First-principles data

ωB97M-V without VV10//ωB97X-D3(BJ) gives gaseous Mo(C4H6)(CO) (name: (butadiene)(carbonyl)molybdenum) an electric dipole moment of 3.50 D.

PBE0-D3(BJ) gives gaseous Ge(SH)4 a molecular dipole moment of 0.01 D, a HOMO level of -7.46 eV, a calculated energy difference between the LUMO and the HOMO of 5.75 eV, a ZPE correction to the electronic energy of 100.4 kJ/mol, a standard molar entropy at 298 K of 414 J/(mol K) and a harmonic ν̃ of the most intense IR band of 414 cm-1.

PBE0-D3(BJ) gives gaseous ZnCl2(AsH3) a molecular dipole moment of 4.87 D, a HOMO level of -8.24 eV, a calculated energy difference between the LUMO and the HOMO of 6.92 eV, a ZPE correction to the electronic energy of 68.4 kJ/mol, a standard molar entropy at 298 K of 400 J/(mol K) and a harmonic ν̃ of the most intense IR band of 894 cm-1.

ωB97X-D3(BJ) predicts that gaseous WO(HCOO)F3 has an electric dipole moment of 2.39 D.

PBE0-D3(BJ) predicts that gaseous Nb(OMe)5 has a molecular dipole moment of 0.94 D, a HOMO level of -7.63 eV, a calculated energy difference between the LUMO and the HOMO of 6.63 eV, a ZPE correction to the electronic energy of 549.4 kJ/mol, a standard molar entropy at 298 K of 574 J/(mol K) and a harmonic ν̃ of the most intense IR band of 1137 cm-1.

scalar-relativistic r²SCAN gives an isolated pair of neutral B and In atoms (lowest electronic state found, positive if the In end is positive) a net electric dipole at a pair distance of 0.9 Å of -0.23 D, a net electric dipole at a pair distance of 1 Å of 0.22 D, a net electric dipole at a pair distance of 1.1 Å of 0.60 D, a net electric dipole at a pair distance of 1.2 Å of 0.88 D, a net electric dipole at a pair distance of 1.3 Å of 1.08 D and a net electric dipole at a pair distance of 1.4 Å of 1.20 D.

PBE0-D3(BJ) gives gaseous Ga(NCO)3 a molecular dipole moment of 0.00 D, a HOMO level of -9.20 eV, a calculated energy difference between the LUMO and the HOMO of 7.38 eV, a ZPE correction to the electronic energy of 107.1 kJ/mol, a standard molar entropy at 298 K of 432 J/(mol K) and a harmonic ν̃ of the most intense IR band of 2347 cm-1.

ωB97M-V without VV10//ωB97X-D3(BJ) gives gaseous AlBr (name: aluminium monobromide) an electric dipole moment of 1.96 D.

PBE0-D3(BJ) predicts that gaseous InCl3(OMe2) has a molecular dipole moment of 5.16 D, a HOMO level of -8.83 eV, a calculated energy difference between the LUMO and the HOMO of 6.96 eV, a ZPE correction to the electronic energy of 224.4 kJ/mol, a standard molar entropy at 298 K of 454 J/(mol K) and a harmonic ν̃ of the most intense IR band of 927 cm-1.

PBE0-D3(BJ) predicts that gaseous SiF3Br has a molecular dipole moment of 0.89 D, a HOMO level of -9.59 eV, a calculated energy difference between the LUMO and the HOMO of 8.90 eV, a ZPE correction to the electronic energy of 28.0 kJ/mol, a standard molar entropy at 298 K of 320 J/(mol K) and a harmonic ν̃ of the most intense IR band of 999 cm-1.

ωB97M-V without VV10//ωB97X-D3(BJ) predicts that gaseous P(vinyl) (name: vinylphosphorus) has an electric dipole moment of 0.48 D.

ωB97M-V without VV10//ωB97X-D3(BJ) gives gaseous InFBr (name: bromofluoroindium) an electric dipole moment of 2.81 D.

PBE0-D3(BJ) gives gaseous AsCl2(OiPr) a molecular dipole moment of 1.63 D, a HOMO level of -8.44 eV, a calculated energy difference between the LUMO and the HOMO of 7.08 eV, a ZPE correction to the electronic energy of 265.9 kJ/mol, a standard molar entropy at 298 K of 410 J/(mol K) and a harmonic ν̃ of the most intense IR band of 980 cm-1.

PBE0-D3(BJ) gives gaseous HfCl4(NMe3) a molecular dipole moment of 5.98 D, a HOMO level of -8.66 eV, a calculated energy difference between the LUMO and the HOMO of 7.02 eV, a ZPE correction to the electronic energy of 338.3 kJ/mol, a standard molar entropy at 298 K of 485 J/(mol K) and a harmonic ν̃ of the most intense IR band of 366 cm-1.

ωB97M-V without VV10//ωB97X-D3(BJ) predicts that gaseous GaCl(PH3) (name: chloro(phosphine)gallium) has an electric dipole moment of 2.79 D.

ωB97M-V without VV10//ωB97X-D3(BJ) gives gaseous WHCl (name: chlorohydridotungsten) an electric dipole moment of 2.45 D.

scalar-relativistic r²SCAN predicts that an isolated pair of neutral Ru and Rh atoms (lowest electronic state found, positive if the Rh end is positive) has a net electric dipole at a pair distance of 1.3 Å of -0.24 D, a net electric dipole at a pair distance of 1.4 Å of -0.16 D, a net electric dipole at a pair distance of 1.5 Å of -0.12 D, a net electric dipole at a pair distance of 1.6 Å of -0.52 D, a net electric dipole at a pair distance of 1.8 Å of -0.08 D and a net electric dipole at a pair distance of 2 Å of -0.28 D.

scalar-relativistic r²SCAN gives an isolated neutral O–La atom pair (lowest-energy state found, μ > 0 for La(δ+) polarity) (remark: the basis may hold a barely bound electron too tightly) a net electric dipole at a pair distance of 0.35 Å of 2.17 D.

PBE0-D3(BJ) gives gaseous CH3CHCHN(CH3)CH3 a μ of 1.08 D, a HOMO energy of -5.46 eV, a calculated ε_LUMO − ε_HOMO of 5.29 eV, a zero-point correction of 403.8 kJ/mol and a standard molar entropy at 298 K of 357 J/(mol K).

ωB97M-V without VV10//ωB97X-D3(BJ) predicts that gaseous TaCl3(NEtMe) (name: trichloro(ethylmethylamido)tantalum) has an electric dipole moment of 4.10 D.

scalar-relativistic r²SCAN predicts that an isolated neutral Cu–Tc atom pair (lowest-energy state found, μ > 0 for Tc(δ+) polarity) has a net electric dipole at a pair distance of 2.2 Å of 1.21 D.

ωB97X-D3(BJ) predicts that gaseous MoH(OB(OSiH3)2)(CO)5 has an electric dipole moment of 2.26 D.

PBE0-D3(BJ) gives gaseous Ir(allyl)(CO)3 a molecular dipole moment of 2.29 D, a HOMO level of -6.65 eV, a calculated energy difference between the LUMO and the HOMO of 5.58 eV, a ZPE correction to the electronic energy of 253.3 kJ/mol, a standard molar entropy at 298 K of 437 J/(mol K) and a harmonic ν̃ of the most intense IR band of 2108 cm-1.

ωB97X-D3(BJ) gives gaseous Mo(SiCl3)Cl3 an electric dipole moment of 1.88 D.

ωB97M-V without VV10//ωB97X-D3(BJ) predicts that gaseous GaCl3(NH3) (name: amminetrichlorogallium) has an electric dipole moment of 6.04 D.

rev-vdW-DF2 predicts that gaseous GaC7H14N3, the monomer of Ga2(C5H8N3)2(Me)4 (C5H8N3 has SMILES C1CN2CC[N-]C2=N1) (from the crystal with space group P-1, 2 formula units per primitive cell, hypothetical packing copied from the Al analogue, an ordered model of a disordered crystal) has an electric dipole moment of 2.78 D.

scalar-relativistic r²SCAN gives an isolated pair of neutral Be and C atoms (lowest electronic state found, positive if the C end is positive) a net electric dipole at a pair distance of 1.2 Å of -4.11 D, a net electric dipole at a pair distance of 1.3 Å of 0.90 D and a net electric dipole at a pair distance of 1.4 Å of 0.65 D.

rev-vdW-DF2 predicts that gaseous C4H16B2N2 (SMILES C[N+]1(C)[BH2-][N+](C)(C)[BH2-]1) (from the crystal with space group P-1, 1 formula unit per primitive cell) has an electric dipole moment of 0.52 D, a lowest normal-mode frequency (harmonic) of 58 cm-1 and a d_avg(B–N) of 1.609 angstrom.

PBE0-D3(BJ) gives gaseous PtF5 a molecular dipole moment of 1.60 D, a HOMO level of -10.71 eV, a calculated energy difference between the LUMO and the HOMO of 3.07 eV, a ZPE correction to the electronic energy of 29.4 kJ/mol, a standard molar entropy at 298 K of 359 J/(mol K) and a harmonic ν̃ of the most intense IR band of 703 cm-1.

PBE0-D3(BJ) predicts that gaseous AlF3(thf) (thf: tetrahydrofuran) has a molecular dipole moment of 7.31 D, a HOMO level of -9.46 eV, a calculated energy difference between the LUMO and the HOMO of 8.86 eV, a ZPE correction to the electronic energy of 335.1 kJ/mol, a standard molar entropy at 298 K of 426 J/(mol K) and a harmonic ν̃ of the most intense IR band of 864 cm-1.

ωB97M-V without VV10//ωB97X-D3(BJ) predicts that gaseous NClBr2 (name: dibromochloroamine) has an electric dipole moment of 0.61 D and an average static electronic dipole polarizability of 10.5 Å^3.

ωB97M-V without VV10//ωB97X-D3(BJ) predicts that gaseous SiMe3(vinyl) (name: vinyltrimethylsilane) has an electric dipole moment of 0.13 D.